Formula; System; Method; Remark; Result
magnesium- and titanium-codoped wurtzite Al0.67Sc0.33N, with 4.17% and 4.17% of cation sites occupied, respectively; 0 GPa, Al28Sc16Ti2Mg2N48 quasirandom supercell, single configuration; r²SCAN+rVV10; -; "ECN of Al 4.0; average bond length of Al 1.908 Å; ECN of Sc 4.0; average bond length of Sc 2.075 Å; ECN of Ti 3.9; average bond length of Ti 1.936 Å"
(Mg, Ta)-codoped AlN in the rocksalt structure (8.33% and 4.17% of cation sites, respectively); 0 GPa, Al42Mg4Ta2N48 quasirandom supercell, single configuration; r²SCAN+rVV10; -; "ECN of Al 5.9; average bond length of Al 2.027 Å; ECN of Ta 5.9; average bond length of Ta 2.061 Å; ECN of Mg 6.0; average bond length of Mg 2.114 Å"
Pca2₁ HfO2 with 12.5% Al on cation sites and 6.25% F on anion sites; 0 GPa, Hf28Al4O60F4 quasirandom supercell, single configuration; r²SCAN+rVV10; a more distorted form of the stress-free polar phase is lower; "ECN of Al 5.5; average bond length of Al 1.932 Å; ECN of Hf 6.5; average bond length of Hf 2.114 Å; ECN of O 3.2; average bond length of O 2.086 Å"
wurtzite AlN doped with 4.17% Gd on the cation sites; 0 GPa, Al46Gd2N48 quasirandom supercell, single configuration; r²SCAN+rVV10; -; "ECN of Al 4.0; average bond length of Al 1.895 Å; ECN of Gd 4.0; average bond length of Gd 2.206 Å; ECN of N 3.9; average bond length of N 1.898 Å"
layered hexagonal (held flat) AlN with In on 50% of the cation sites; stress-free, one quasi-random Al24In24N48 cell; r²SCAN+rVV10; -; "ECN of Al 4.0; average bond length of Al 1.960 Å; ECN of In 4.4; average bond length of In 2.173 Å; ECN of N 3.9; average bond length of N 2.043 Å"
wurtzite AlN doped with 8.33% In on the cation sites; (0001) film, +1% epitaxial strain, one Al44In4N48 SQS supercell; r²SCAN+rVV10; -; "ECN of Al 4.0; average bond length of Al 1.904 Å; ECN of In 4.0; average bond length of In 2.116 Å; ECN of N 3.9; average bond length of N 1.912 Å"
layered hexagonal (held flat) AlN with In on 33.3% of the cation sites; clamped to the wurtzite phase's (0001) plane at -1% biaxial strain, one quasi-random Al32In16N48 cell; r²SCAN+rVV10; -; "ECN of Al 3.3; average bond length of Al 1.809 Å; ECN of In 3.3; average bond length of In 2.031 Å; ECN of N 3.0; average bond length of N 1.848 Å"
zinc-blende Al0.67Sc0.33N co-doped with 2.08% Be on the cation sublattice and 2.08% O on the anion sublattice; 0 GPa, Al31Sc16BeN47O quasirandom supercell, single configuration; r²SCAN+rVV10; -; "ECN of Al 4.0; average bond length of Al 1.907 Å; ECN of Sc 4.0; average bond length of Sc 2.072 Å; ECN of Be 3.0; average bond length of Be 1.716 Å"